Computed values

- CoCrP2 (P21/m): LDA density of states within about 0.2 eV of the Fermi level 0.603 states/eV per atom